Simulation summary

When a Cl atom (bonded to W, and to Hf of the surface; one of 3 alike) of intact adsorbed WCl6 on hydroxylated m-HfO₂(1̄11) slab with 2.3 singly coordinated and 2.3 bridge-bonded OH groups per nm² of surface (coverage 0.76 per nm²) is calculated with r2SCAN on r2SCAN+rVV10 geometries (remark: at best metastable, as a reacted form is lower; a bond of the surface opens), the net Bader charge of the chlorine atom in the ground state is -0.48 e, the q_Bader(Cl) with the core hole (hole charge included) is 0.06 e and the adsorbate's uptake of Bader electrons in response to core ionisation (overstates the charge transfer) is 0.20.